Computed values

| Formula | Space group | System | Functional | Remark | Result |
|---|---|---|---|---|---|
| Ba2Mg3Al | R-3m | Sn substituting for Al, 1 in 4 | MACE-MPA-0 (machine-learned potential) | - | substitution energy E_sub -1.13 eV |
| cubic AlAuHf | F-43m | substitutional gallium on the aluminum site, 1/16 substitution | M06-HF | - | computed largest energy gap near the Fermi level 5.237 eV; computed gap between the highest occupied and lowest unoccupied levels 5.237 eV |
| ZrPdSb | Pnma | - | r2SCAN+SOC | - | near-Fermi-level density of states (DOS, window half-width ≈ 0.4 eV) 0.463 states/eV per atom |
| monoclinic GaCaLiN2(010) surface | P21/c | 6.9 Å thick film | PBEsol+D3 | - | EA 2.00 eV |
| rhombohedral Zr2Al4C5 | R-3m | substitutional lanthanum on the zirconium site, 1/8 substitution | AM05 | - | near-Fermi-level density of states (DOS, window half-width ≈ 0.4 eV) 0.216 states/eV per atom |
| orthorhombic TiHf2N(010) surface | Immm | 6.1 Å thick film | r2SCAN+SOC | - | surface energy per unit area 2.02 J/m2 |
| trigonal Ta3Ba2NaO9 | P-3m1 | neutral vacant tantalum site (site 1 of 2), supercell size: 30 atoms | HSEsol | - | near-Fermi-level density of states (DOS, window half-width ≈ 0.4 eV) 0.328 states/eV per atom |
| monoclinic V5Nb5TiTa | P2/m | - | optPBE-vdW | - | mean atomic volume 16.2 Å³ per atom |
| In6NSbP2As2 | Cm | - | DFT (PBEsol) | - | formation energy -0.03 eV/atom |
| orthorhombic WTaS4 | Pmmn | - | r2SCAN+D3(BJ)+SOC | - | mean atomic volume 18.7 Å³ per atom |
| rhombohedral Ti2ScLiO6 | R3 | neutral lithium-on-scandium antisite, supercell size: 40 atoms | r2SCAN meta-GGA | - | computed largest energy gap near the Fermi level 3.027 eV; computed gap between the highest occupied and lowest unoccupied levels 0.267 eV |
| beta-W-type InNb3 | - | substitutional rhenium on the indium site, 1/8 substitution | mBEEF | - | near-Fermi-level density of states (DOS, window half-width ≈ 0.4 eV) 1.117 states/eV per atom |
| Y3ScAl4 | P4/mmm | (110) surface, 9.9 Å film | AM05 | - | near-Fermi-level density of states (DOS, window half-width ≈ 0.2 eV) 0.613 states/eV per atom |
| monoclinic ordered GaTe0.25S0.75 | Cm | - | PET-OMAD-S+D3(BJ) (machine-learned potential) | - | min. optical phonon freq. at Γ (imag. as negative) 40.37 1/cm |
| tetragonal Pd2ZrMg | P4/mmm | neutral vacant palladium site, relative to the pure elements, supercell of 32 atoms | HSE06 hybrid DFT | doubtful: it includes the strain energy of another functional's geometry | ΔE_f 2.15 eV |
| PdBaGe3 | - | (100)-cut slab, ≈9 Å thick, Pd → Pt substitution at the outermost Pd sites | HSEsol | doubtful | near-Fermi-level density of states (DOS, window half-width ≈ 0.2 eV) 0.325 states/eV per atom |